[PBEsol] Mg4Pd5Sn6 (Cm), Pb substituting for Mg (site 3 of 4), 1 in 12: DOS within ~0.4 eV of E_F = 0.392 states/eV per atom
[HSE06] Al4Hf2NbC6 (R-3m), W substituting for Hf, 1 in 8: DOS within ~0.4 eV of E_F = 0.134 states/eV per atom
[r2SCAN] HfTiSSe3, neutral Ti vacancy defect in a sheet, 36-atom cell: thickness excluding van der Waals radii = 3.376 Å, average outward displacement of the defect's nearest neighbors = 0.235 Å, max. displacement of host atoms = 0.736 Å
[PBEsol] IrCo8 (I4/mmm): formation energy per atom = 0.04 eV per atom
[r2SCAN+SOC] Hf2CSe (P63/mmc) (remark: doubtful: it includes the strain energy of another functional's geometry): formation energy per atom = -1.33 eV per atom
[OFR2] Hf5Ga2Sb (Fmmm), Sn substituting for Sb, 1 in 4: DOS within ~0.4 eV of E_F = 0.990 states/eV per atom
[r2SCAN] B1 InAs, Ta substituting for In, 1 in 16: unit cell dimension a = 5.678 Å, mean dopant-site bond length (CN = 6) = 2.665 Å, change in cell volume per atom = -0.301 %
[r2SCAN+SOC] Ti2Ni2Cu2InAl (P-4m2), Ta substituting for Ti (14-fold site), 1 in 8 (remark: doubtful: it includes the strain energy of another functional's geometry): substitution energy E_sub = 0.75 eV
[vdW-DF-C09] (0001)-oriented Fe3Si surface (P63/mmc), 4.1 Å film: DOS within ~0.2 eV of E_F = 1.063 states/eV per atom, spin polarization near the Fermi level = 11.95 %, maximum local spin moment = 1.864 μB
[MACE-MPA-0 (machine-learned potential)] FePd3 (I4/mmm), Ni substituting for Fe, 1 in 8: substitution energy E_sub = 0.47 eV
[HSE06] (100)-oriented Pt4CuSn surface (C2/m), 6.6 Å film: computed energy band gap = 0.00 eV
[PET-MAD-S 1.6 (machine-learned potential)] CoNiSi4 (Pmmn), neutral interstitial C atom, 24-atom cell, from the pure elements: energy of formation = 4.23 eV
[HSE06] NbGaF6, (001) slab, about 13 Å thick (on the ordered crystal's own axes), with Br for the outermost F: electron affinity (EA) = 4.05 eV
[HSE06] (001)-oriented CaMgTaN3 surface (P21/m), 7.7 Å film: E_vac − E_VBM = 5.53 eV
[PBEsol+DMFT] Mn6SiGeC2 (I-42m): maximum PM-phase persistent d-shell moment = 0.902 μB, maximum instantaneous local moment of a d shell = 2.141 μB, quasiparticle mass enhancement factor m*/m_b = 2.343
[r2SCAN] ScPdSn (P-62c), Ni substituting for Pd (10-fold site), 1 in 12: mean dopant-site bond length (CN = 10) = 2.836 Å, change in cell volume per atom = -0.748 %
[r2SCAN+rVV10] CsCaMnCl6 (C2): maximum local spin moment = 3.758 μB
[r2SCAN] MoIr2, (001) slab, about 11 Å thick ({0001} on the underlying hexagonal axes), with Rh for the outermost Ir: DOS within ~0.2 eV of E_F = 0.935 states/eV per atom
[r2SCAN] LaPt3Sn (P2): DOS within ~0.4 eV of E_F = 0.403 states/eV per atom
[HSE06] Ba4SiGe (R-3m): computed E_gap (HOMO-LUMO) = 0.339 eV
[PBEsol] Pt5PdZn2 (Pbam), neutral antisite Zn on the Pt sublattice (site 3 of 3), 32-atom cell, from the pure elements: energy of formation = -0.68 eV
[r2SCAN+D3(BJ)] SnGe2C (P-6m2), neutral antisite Ge on the Sn sublattice, 32-atom cell: computed E_gap (HOMO-LUMO) = 0.000 eV
[HSE06] Ca2FeN2 (C2/m), (001) surface, 11.2 Å film (remark: not the ground state): magnetic moment = 0.40 μB per atom
[PET-OMat-S (machine-learned potential)] Ni5Sn (R32), Co substituting for Ni (next to 9 Ni and 3 Sn), 1 in 20: substitution energy E_sub = 0.38 eV
[HSEsol] Cs4IrO4 (C2/m) (remark: doubtful: the run may have ended in a false, metastable or unconverged electronic or spin state): maximum local spin moment = 0.492 μB
[r2SCAN+SOC] Ba2Zn4Ga3Si (P-4m2), neutral Zn vacancy defect (site 3 of 3), 30-atom cell, from the pure elements (remark: doubtful: it includes the strain energy of another functional's geometry): energy of formation = 0.97 eV
[r2SCAN+SOC] SrLaAuIn (F-43m), Ca substituting for La, 1 in 8: DOS within ~0.4 eV of E_F = 0.635 states/eV per atom
[MS-B86bl] Hf3Ta2NbC6 (P-1), neutral Ta vacancy defect, 24-atom cell: DOS within ~0.4 eV of E_F = 0.243 states/eV per atom
[r2SCAN] MgCd2S3, (10-10) slab, about 10 Å thick ({211} on the underlying cubic axes), with Hg for the outermost Cd: electron affinity (EA) = 4.88 eV
[PBEsol+DMFT] MoNiAl10 (R-3): maximum PM-phase persistent d-shell moment = 0.146 μB, maximum instantaneous local moment of a d shell = 1.738 μB
[HSE06+D3(BJ)] SnHgSe2 (R3m), atomically thin sheet, 1 layer (remark: doubtful): electron affinity (EA) = 4.25 eV
[PBEsol] Cr3Si-type Mo3Si, Sb substituting for Si, 1 in 8: DOS within ~0.4 eV of E_F = 0.496 states/eV per atom